Calculated properties

Crystal, Theory, Remark, Result
bismuth tungsten oxide glass (W/(Bi+W) = 0.32), r2SCAN+rVV10, a learned potential made the glass, dens. 7.783 g/cc; Young's modulus E 43.4 GPa; average cation CN 5.53; avg. bond length 2.184 angstrom; energy of formation from the elements -1.77 eV/atom
amorphous Zr70Ga10Te20 oxide, r2SCAN+rVV10, a learned potential made the glass, dens. 5.413 g/cc; Young's modulus E 104 GPa; average cation CN 5.82; avg. bond length 2.091 angstrom; energy of formation from the elements -2.99 eV/atom
"indium hafnium aluminum oxide glass (Hf/(In+Hf+Al) = 0.27, Al/(In+Hf+Al) = 0.19)", r2SCAN+rVV10, a learned potential made the glass, dens. 7.051 g/cc; Young's modulus E 120 GPa; average cation CN 5.64; avg. bond length 2.090 angstrom; energy of formation from the elements -2.62 eV/atom
"Se-Sb-S glass (43 at.% Sb and 6 at.% S, balance Se)", r2SCAN+rVV10, a learned potential made the glass, dens. 5.163 g/cc; Young's modulus E 18.9 GPa; ⟨CN⟩ 2.54; avg. bond length 2.647 angstrom; energy of formation from the elements -0.175 eV/atom
"hafnium tantalum aluminum oxide glass (Ta/(Hf+Ta+Al) = 0.25, Al/(Hf+Ta+Al) = 0.08)", r2SCAN+rVV10, a learned potential made the glass, dens. 8.738 g/cc; Young's modulus E 134 GPa; average cation CN 6.20; avg. bond length 2.062 angstrom; energy of formation from the elements -3.50 eV/atom
"Te-Ge glass (24 at.% Ge, balance Te)", r2SCAN+rVV10, a learned potential made the glass, dens. 5.318 g/cc; Young's modulus E 18.2 GPa; ⟨CN⟩ 2.56; avg. bond length 2.695 angstrom; energy of formation from the elements 0.0736 eV/atom
"Ge-S-Te-Ga glass (28.6 at.% S, 26.4 at.% Te and 5 at.% Ga, balance Ge)", a learned potential, -, dens. 4.430 g/cc; total atomic number density 35.38 atoms/nm³; ⟨r⟩ 2.971
tantalum lanthanum oxide glass (La/(Ta+La) = 0.44), r2SCAN+rVV10, a learned potential made the glass, dens. 7.263 g/cc; Young's modulus E 81.4 GPa; average cation CN 6.52; avg. bond length 2.244 angstrom; energy of formation from the elements -3.40 eV/atom
"non-crystalline Fe-B-Hf (25 at.% B and 7 at.% Hf, balance Fe)", r2SCAN, a learned potential made the glass, dens. 8.193 g/cc; ⟨CN⟩ 12.0; avg. bond length 2.477 angstrom; energy of formation from the elements -0.0535 eV/atom
"aluminum titanium niobium oxide glass (Ti/(Al+Ti+Nb) = 0.36, Nb/(Al+Ti+Nb) = 0.25)", r2SCAN+rVV10, a learned potential made the glass, dens. 3.943 g/cc; Young's modulus E 124 GPa; average cation CN 5.28; avg. bond length 1.909 angstrom; energy of formation from the elements -3.13 eV/atom
titanium germanium oxide glass (Ti0.67Ge0.33O2), r2SCAN+rVV10, a learned potential made the glass, dens. 3.840 g/cc; Young's modulus E 78.0 GPa; average cation CN 4.96; avg. bond length 1.877 angstrom; energy of formation from the elements -2.75 eV/atom
amorphous Pb25La7Te68 oxide, r2SCAN+rVV10, a learned potential made the glass, dens. 6.259 g/cc; Young's modulus E 35.8 GPa; average cation CN 4.58; avg. bond length 2.199 angstrom; energy of formation from the elements -1.36 eV/atom
"Te-Sb-Ge glass (41 at.% Sb and 5 at.% Ge, balance Te)", r2SCAN+rVV10, a learned potential made the glass, dens. 5.822 g/cc; Young's modulus E 20.0 GPa; ⟨CN⟩ 2.68; avg. bond length 2.873 angstrom; energy of formation from the elements 0.0236 eV/atom
amorphous In69Sn21Zn10 oxide, r2SCAN+rVV10, a learned potential made the glass, dens. 6.725 g/cc; Young's modulus E 104 GPa; average cation CN 5.53; avg. bond length 2.125 angstrom; energy of formation from the elements -1.75 eV/atom
"zinc gallium indium tungsten oxide glass (Ga/(Zn+Ga+In+W) = 0.23, In/(Zn+Ga+In+W) = 0.17, W/(Zn+Ga+In+W) = 0.14)", r2SCAN+rVV10, a learned potential made the glass, dens. 6.090 g/cc; Young's modulus E 81.1 GPa; average cation CN 4.66; avg. bond length 1.978 angstrom; energy of formation from the elements -1.86 eV/atom
"silicon aluminum strontium oxide glass (Al/(Si+Al+Sr) = 0.15, Sr/(Si+Al+Sr) = 0.12)", r2SCAN+rVV10, a learned potential made the glass, dens. 2.707 g/cc; Young's modulus E 73.9 GPa; average cation CN 4.36; avg. bond length 1.840 angstrom; energy of formation from the elements -3.07 eV/atom
amorphous Al79Zr21 oxide, r2SCAN+rVV10, a learned potential made the glass, dens. 3.810 g/cc; Young's modulus E 142 GPa; average cation CN 5.09; avg. bond length 1.900 angstrom; energy of formation from the elements -3.31 eV/atom
amorphous Sn80Mg20 oxide, r2SCAN+rVV10, a learned potential made the glass, dens. 6.049 g/cc; Young's modulus E 122 GPa; average cation CN 5.67; avg. bond length 2.059 angstrom; energy of formation from the elements -1.92 eV/atom
"hafnium tantalum lanthanum oxide glass (Ta/(Hf+Ta+La) = 0.27, La/(Hf+Ta+La) = 0.21)", r2SCAN+rVV10, a learned potential made the glass, dens. 8.231 g/cc; Young's modulus E 113 GPa; average cation CN 6.39; avg. bond length 2.166 angstrom; energy of formation from the elements -3.55 eV/atom
"Se-Ge-Te glass (31 at.% Ge and 9 at.% Te, balance Se)", r2SCAN+rVV10, a learned potential made the glass, dens. 4.341 g/cc; Young's modulus E 16.4 GPa; ⟨CN⟩ 2.63; avg. bond length 2.412 angstrom; energy of formation from the elements -0.162 eV/atom
"HfAlON glass (35.7 at.% Hf, 3.1 at.% Al, 31.2 at.% O and 30 at.% N)", r2SCAN+rVV10, a learned potential made the glass, dens. 9.742 g/cc; Young's modulus E 165 GPa; average cation CN 5.78; avg. bond length 2.119 angstrom; energy of formation from the elements -2.68 eV/atom
IGZO glass (Ga:In:Zn = 46:35:19), r2SCAN+rVV10, a learned potential made the glass, dens. 5.913 g/cc; Young's modulus E 101 GPa; average cation CN 4.87; avg. bond length 2.014 angstrom; energy of formation from the elements -1.85 eV/atom
indium aluminum tin oxide glass (In0.8Al0.11Sn0.09O1.545), r2SCAN+rVV10, a learned potential made the glass, dens. 6.519 g/cc; Young's modulus E 117 GPa; average cation CN 5.59; avg. bond length 2.122 angstrom; energy of formation from the elements -1.93 eV/atom
"LaAlHfON glass (19.7 at.% La, 15 at.% Al, 8.2 at.% Hf, 34.2 at.% O and 22.8 at.% N)", r2SCAN+rVV10, a learned potential made the glass, dens. 5.964 g/cc; Young's modulus E 95.5 GPa; average cation CN 5.30; avg. bond length 2.255 angstrom; energy of formation from the elements -2.68 eV/atom
amorphous In16Te84, r2SCAN+rVV10, a learned potential made the glass, dens. 5.740 g/cc; Young's modulus E 20.4 GPa; ⟨CN⟩ 2.76; avg. bond length 2.866 angstrom; energy of formation from the elements -0.0526 eV/atom
aluminum tantalum oxide glass (Ta/(Al+Ta) = 0.3), r2SCAN+rVV10, a learned potential made the glass, dens. 5.151 g/cc; Young's modulus E 131 GPa; average cation CN 4.94; avg. bond length 1.869 angstrom; energy of formation from the elements -3.14 eV/atom
amorphous Ga87Zn13 oxide, r2SCAN+rVV10, a learned potential made the glass, dens. 5.166 g/cc; Young's modulus E 109 GPa; average cation CN 4.50; avg. bond length 1.902 angstrom; energy of formation from the elements -1.95 eV/atom
"HfSiAlON glass (31.2 at.% Hf, 4.3 at.% Si, 3.5 at.% Al, 30.5 at.% O and 30.5 at.% N)", r2SCAN+rVV10, a learned potential made the glass, dens. 8.940 g/cc; Young's modulus E 165 GPa; average cation CN 5.61; avg. bond length 2.086 angstrom; energy of formation from the elements -2.56 eV/atom
"tin indium zirconium oxide glass (In/(Sn+In+Zr) = 0.24, Zr/(Sn+In+Zr) = 0.14)", r2SCAN+rVV10, a learned potential made the glass, dens. 6.448 g/cc; Young's modulus E 117 GPa; average cation CN 5.87; avg. bond length 2.096 angstrom; energy of formation from the elements -2.02 eV/atom
"tin silicon tungsten oxide glass (Si/(Sn+Si+W) = 0.19, W/(Sn+Si+W) = 0.13)", r2SCAN+rVV10, a learned potential made the glass, dens. 5.674 g/cc; Young's modulus E 89.1 GPa; average cation CN 5.32; avg. bond length 1.970 angstrom; energy of formation from the elements -1.98 eV/atom
"hafnium zirconium aluminum oxide glass (Zr/(Hf+Zr+Al) = 0.25, Al/(Hf+Zr+Al) = 0.08)", r2SCAN+rVV10, a learned potential made the glass, dens. 8.146 g/cc; Young's modulus E 143 GPa; average cation CN 6.33; avg. bond length 2.100 angstrom; energy of formation from the elements -3.67 eV/atom
"non-crystalline Fe-B-Hf (13 at.% B and 7 at.% Hf, balance Fe)", r2SCAN, a learned potential made the glass, dens. 8.307 g/cc; ⟨CN⟩ 12.3; avg. bond length 2.555 angstrom; energy of formation from the elements 0.0325 eV/atom